Calculated properties

Within r²SCAN, an O atom (bonded to 1 Ga and 2 Zn; to 1 Ga and 3 Zn without the defect; 2.85 Å from the defect) at interstitial H (charge +1; as a hydroxyl; nearest metals Ga at 2.4 Å, Zn at 2.6 Å, Zn at 2.7 Å, Zn at 2.8 Å and Ga at 3.2 Å) in amorphous In-Ga-Zn oxide (In:Ga:Zn = 1:3:6) (remark: such values missed their lab check; a learned potential made the glass) is found to have a quadrupole coupling C_Q of ¹⁷O of 4.78 MHz and a field-gradient asymmetry η of 0.57. An O atom (bonded to 2 In and 2 Zn; to 2 In and 1 Zn without the defect; 2.55 Å from the defect) at an O vacancy holding two H (charge 0; as two H on metals; the missing O was bonded to 1 Ga and 3 Zn; nearest metals Zn at 1.7 Å, Zn at 1.9 Å, Zn at 2.5 Å, Ga at 3.1 Å and In at 3.4 Å) in amorphous InGaZnO4 was studied in LAK on r²SCAN geometries (remark: such values missed their lab check; a learned potential made the glass), where its quadrupole coupling C_Q of ¹⁷O equals -3.64 MHz. Within r²SCAN, an O atom (bonded to 3 In and 1 Zn; 3.83 Å from the defect) at interstitial H (charge -1; as H on metal; nearest metals Zn at 1.6 Å, In at 2.1 Å, In at 2.9 Å, In at 3.0 Å and In at 3.1 Å) in amorphous In-Ga-Zn oxide (In:Ga:Zn = 4:2:3) (remark: such values missed their lab check; a learned potential made the glass; usually not the lowest form at this charge) is found to have a quadrupole coupling C_Q of ¹⁷O of 2.64 MHz and a field-gradient asymmetry η of 0.62. An O atom (bonded to 3 In; 1.69 Å from the defect) at interstitial H (charge -1; as a hydroxyl; nearest metals In at 2.6 Å, In at 2.6 Å, In at 2.6 Å, In at 2.7 Å and In at 3.4 Å) in amorphous mixed oxide of indium, gallium and zinc in the atomic proportions 10:1:1 was studied in r²SCAN (remark: such values missed their lab check; a learned potential made the glass; it may ionize in a larger cell; metals trap two of the electrons, and in HSE06 such forms are almost never as stable as charge +1; the sign means little, as η is near 1), where its quadrupole coupling C_Q of ¹⁷O equals 4.08 MHz and its field-gradient asymmetry η equals 0.94. Within r²SCAN, an O atom (bonded to 4 Zn; 2.76 Å from the defect) at interstitial H (charge -1; as a hydroxyl; nearest metals Zn at 2.5 Å, Zn at 2.5 Å, Zn at 2.6 Å, Zn at 2.6 Å and Zn at 3.1 Å) in Ga-Zn-O in the amorphous phase (Ga:Zn at. ratio 1:5) (remark: such values missed their lab check; a learned potential made the glass; metals trap two of the electrons, and in HSE06 such forms are almost never as stable as charge +1; includes a lasting rearrangement of the glass) is found to have a quadrupole coupling C_Q of ¹⁷O of 3.49 MHz and a field-gradient asymmetry η of 0.39. Within r²SCAN, an O atom (bonded to 2 In and 1 Ga; 3.91 Å from the defect) at interstitial H (charge -1; as a hydroxyl; nearest metals Ga at 2.5 Å, In at 2.6 Å, Ga at 2.7 Å, In at 2.7 Å and In at 3.5 Å) in amorphous In-Ga oxide (In:Ga = 1:2) (remark: such values missed their lab check; a learned potential made the glass; metals trap two of the electrons, and in HSE06 such forms are almost never as stable as charge +1; includes a lasting rearrangement of the glass) is found to have a quadrupole coupling C_Q of ¹⁷O of 6.88 MHz and a field-gradient asymmetry η of 0.28. An O atom (bonded to 3 Ga; 2.44 Å from the defect) at an O vacancy holding one H (charge -1; as H on metal; the missing O was bonded to 4 Ga; nearest metals Ga at 1.9 Å, Ga at 2.1 Å, Ga at 2.2 Å, Ga at 2.3 Å and Ga at 3.2 Å) in amorphous Ga2O3 was studied in HSE06 on r²SCAN geometries (remark: such values missed their lab check; a learned potential made the glass; metals trap two of the electrons, and in HSE06 such forms are almost never as stable as charge +1), where its quadrupole coupling C_Q of ¹⁷O equals -4.17 MHz. An O atom (bonded to 2 In and 1 Ga at 1.80 to 2.12 Å) in In-Ga-O in the amorphous phase (In:Ga at. ratio 3:1) (defect-free, quenched sample 3) was studied in HSE06 on r²SCAN geometries (remark: such values missed their lab check; a learned potential made the glass), where its quadrupole coupling C_Q of ¹⁷O equals 5.44 MHz. An O atom (bonded to 2 In, 1 Ga and 1 Zn; 3.95 Å from the defect) at interstitial H (charge -1; as H on metal; nearest metals Zn at 1.5 Å, Ga at 2.1 Å, In at 2.6 Å, In at 3.2 Å and Ga at 3.5 Å) in amorphous mixed oxide of indium, gallium and zinc in the atomic proportions 2:1:1 was studied in LAK on r²SCAN geometries (remark: such values missed their lab check; a learned potential made the glass; usually not the lowest form at this charge; the sign means little, as η is near 1), where its quadrupole coupling C_Q of ¹⁷O equals -0.94 MHz. Within HSE06 on r²SCAN geometries, an O atom (bonded to 4 In; 3.12 Å from the defect) at interstitial H (charge -1; as a hydroxyl; nearest metals In at 2.5 Å, Zn at 2.7 Å, In at 2.7 Å, In at 2.8 Å and Zn at 3.1 Å) in amorphous mixed oxide of indium, gallium and zinc in the atomic proportions 3:1:1 (remark: such values missed their lab check; a learned potential made the glass; it may ionize in a larger cell; metals trap two of the electrons, and in HSE06 such forms are almost never as stable as charge +1) is found to have a quadrupole coupling C_Q of ¹⁷O of 3.33 MHz. Within HSE06 on r²SCAN geometries, an O atom (bonded to 3 In; 2.42 Å from the defect) at interstitial H (charge -1; as H on metal; nearest metals In at 1.8 Å, In at 2.1 Å, In at 2.7 Å, Zn at 3.1 Å and Zn at 3.4 Å) in In-Zn-O in the amorphous phase (In:Zn at. ratio 2:1) (remark: such values missed their lab check; a learned potential made the glass; usually not the lowest form at this charge; the sign means little, as η is near 1) is found to have a quadrupole coupling C_Q of ¹⁷O of 4.87 MHz. An O atom (bonded to 4 Zn at 1.97 to 2.07 Å) in amorphous mixed oxide of indium, gallium and zinc in the atomic proportions 1:1:4 (defect-free, quenched sample 3) was studied in r²SCAN (remark: such values missed their lab check; a learned potential made the glass; the sign means little, as η is near 1), where its quadrupole coupling C_Q of ¹⁷O equals 3.31 MHz and its field-gradient asymmetry η equals 0.97. Within r²SCAN, an O atom (bonded to 2 In and 1 Zn at 1.89 to 2.12 Å) in amorphous mixed oxide of indium, gallium and zinc in the atomic proportions 2:2:1 (defect-free, quenched sample 3) (remark: such values missed their lab check; a learned potential made the glass) is found to have a quadrupole coupling C_Q of ¹⁷O of 5.00 MHz and a field-gradient asymmetry η of 0.42. An O atom (bonded to 3 In and 1 Ga; to 2 In and 1 Ga without the defect; 2.72 Å from the defect) at an O vacancy holding one H (charge +1; as H on metal; the missing O was bonded to 4 In; nearest metals In at 2.0 Å, In at 2.3 Å, In at 2.4 Å, In at 2.4 Å and In at 3.4 Å) in amorphous mixed oxide of indium, gallium and zinc in the atomic proportions 3:1:2 was studied in HSE06 on r²SCAN geometries (remark: such values missed their lab check; a learned potential made the glass; the structure isn't a minimum in HSE06; includes a lasting rearrangement of the glass; the sign means little, as η is near 1), where its quadrupole coupling C_Q of ¹⁷O equals -2.48 MHz. An O atom (bonded to 2 In and 1 Ga; 3.39 Å from the defect) at an O vacancy holding one H (charge +1; as H on metal; the missing O was bonded to 2 In and 2 Ga; nearest metals Ga at 1.8 Å, Ga at 2.0 Å, In at 2.3 Å, In at 2.4 Å and Ga at 3.4 Å) in amorphous mixed oxide of indium, gallium and zinc in the atomic proportions 4:1:1 was studied in LAK on r²SCAN geometries (remark: such values missed their lab check; a learned potential made the glass), where its quadrupole coupling C_Q of ¹⁷O equals 3.71 MHz. Within r²SCAN, an O atom (bonded to 2 In and 1 Ga; 3.48 Å from the defect) at interstitial H (charge +1; as a hydroxyl; nearest metals Ga at 2.5 Å, Ga at 2.6 Å, In at 2.9 Å, In at 3.3 Å and Zn at 3.5 Å) in amorphous mixed oxide of indium, gallium and zinc in the atomic proportions 1:3:2 (remark: such values missed their lab check; a learned potential made the glass) is found to have a quadrupole coupling C_Q of ¹⁷O of 3.80 MHz and a field-gradient asymmetry η of 0.73. Within LAK on r²SCAN geometries, an O atom (bonded to 1 In, 1 Ga and 2 Zn; 3.46 Å from the defect) at interstitial H (charge +1; as a hydroxyl; nearest metals Zn at 2.5 Å, Zn at 2.5 Å, In at 2.7 Å, Zn at 2.7 Å and In at 3.0 Å) in amorphous mixed oxide of indium, gallium and zinc in the atomic proportions 2:1:3 (remark: such values missed their lab check; a learned potential made the glass) is found to have a quadrupole coupling C_Q of ¹⁷O of -2.52 MHz. An O atom (bonded to 2 In and 2 Zn at 1.98 to 2.63 Å) in amorphous mixed oxide of indium, gallium and zinc in the atomic proportions 2:1:2 (defect-free, quenched sample 2) was studied in r²SCAN (remark: such values missed their lab check; a learned potential made the glass), where its quadrupole coupling C_Q of ¹⁷O equals 3.38 MHz and its field-gradient asymmetry η equals 0.44. Within HSE06 on r²SCAN geometries, an O atom (bonded to 1 In and 3 Zn; 2.91 Å from the defect) at an O vacancy holding two H (charge 0; as two H on metals; the missing O was bonded to 2 In and 2 Zn; nearest metals Zn at 1.9 Å, Zn at 2.3 Å, In at 2.4 Å, In at 2.6 Å and Zn at 2.7 Å) in In-Zn-O in the amorphous phase (In:Zn at. ratio 1:3) (remark: such values missed their lab check; a learned potential made the glass; includes a lasting rearrangement of the glass; the sign means little, as η is near 1) is found to have a quadrupole coupling C_Q of ¹⁷O of 2.13 MHz. An O atom (bonded to 3 In and 1 Zn; to 2 In and 1 Zn without the defect; 3.42 Å from the defect) at an O vacancy holding one H (charge -1; as H on metal; the missing O was bonded to 2 In and 2 Zn; nearest metals Zn at 2.0 Å, Zn at 2.1 Å, In at 2.1 Å, In at 2.3 Å and In at 3.7 Å) in amorphous In-Ga-Zn oxide (In:Ga:Zn = 5:1:6) was studied in r²SCAN (remark: such values missed their lab check; a learned potential made the glass; metals trap two of the electrons, and in HSE06 such forms are almost never as stable as charge +1; includes a lasting rearrangement of the glass), where its quadrupole coupling C_Q of ¹⁷O equals 1.91 MHz and its field-gradient asymmetry η equals 0.83. Within r²SCAN, an O atom (bonded to 3 In and 1 Zn; 2.80 Å from the defect) at interstitial H (charge +1; as a hydroxyl; nearest metals In at 2.5 Å, In at 2.6 Å, In at 2.7 Å, In at 2.7 Å and In at 3.0 Å) in amorphous In-Ga-Zn oxide (In:Ga:Zn = 5:1:3) (remark: such values missed their lab check; a learned potential made the glass) is found to have a quadrupole coupling C_Q of ¹⁷O of 3.81 MHz and a field-gradient asymmetry η of 0.76. An O atom (neighbours In at 2.13 Å (which has 6 O), In at 2.16 Å (6 O), In at 2.17 Å (6 O), In at 2.35 Å (6 O); 2.87 Å from the defect) at interstitial H (charge -1; as H on metal; nearest metals In at 1.8 Å, In at 2.2 Å, In at 2.5 Å, In at 3.0 Å and In at 3.2 Å) in In-Ga-O in the amorphous phase (In:Ga at. ratio 2:1) was studied in LAK on r²SCAN geometries (remark: such values missed their lab check; a learned potential made the glass; usually not the lowest form at this charge; includes a lasting rearrangement of the glass), where its quadrupole coupling C_Q of ¹⁷O equals 2.19 MHz and its field-gradient asymmetry η equals 0.86. Within LAK on r²SCAN geometries, an O atom (bonded to 1 Ga and 3 Zn at 1.93 to 2.03 Å) in amorphous mixed oxide of indium, gallium and zinc in the atomic proportions 1:1:2 (defect-free, quenched sample 3) (remark: such values missed their lab check; a learned potential made the glass; the sign means little, as η is near 1) is found to have a quadrupole coupling C_Q of ¹⁷O of 0.96 MHz. Within r²SCAN, an O atom (bonded to 2 In, 1 Ga and 1 Zn; to 2 In and 1 Ga without the defect; 3.93 Å from the defect) at an O vacancy holding two H (charge +2; as one H on metal and a hydroxyl; the missing O was bonded to 2 In, 1 Ga and 1 Zn; nearest metals Zn at 2.0 Å, Ga at 2.1 Å, In at 2.5 Å, In at 2.9 Å and Ga at 3.2 Å) in amorphous mixed oxide of indium, gallium and zinc in the atomic proportions 1:2:1 (remark: such values missed their lab check; a learned potential made the glass) is found to have a quadrupole coupling C_Q of ¹⁷O of 3.77 MHz and a field-gradient asymmetry η of 0.17.